[r²SCAN] Mg3Mo (Cmcm): largest atomic moment = 1.98 μB, magnetisation = 0.00 T, size of the spin polarisation at Fermi level = 0.00 %, lead of parallel spins over the best other order = -45 meV per magnetic atom
[r²SCAN] Co₃Cu₅ (No. 123), (104) slab: work function = 4.95 eV
[r²SCAN] ZrSiO4 (I41/amd): energy of formation = -3.43 eV per atom [measured: formation enthalpy = -2033.4 kJ/mol, or -3.5125 eV/atom (zircon)]
[HSE06] MgB₂C₂ (No. 64): calculated least direct gap = 2.02 eV
[r²SCAN] TiV5GaAl (Cmmm): largest atomic moment = 1.30 μB, magnetisation = 0.00 T, size of the spin polarisation at Fermi level = 0.00 %, lead of parallel spins over the best other order = -47 meV per magnetic atom
[r2SCAN+rVV10] CdTe (No. 164), (0001) slab: ionization potential = 5.59 eV [measured: CdTe (F-43m): ionisation energy = 5.8 eV]
[r²SCAN] CoRhGe (No. 63): net moment = 0.00 μB per atom
[r²SCAN] Pd₃Ge (No. 63): net moment = 0.00 μB per atom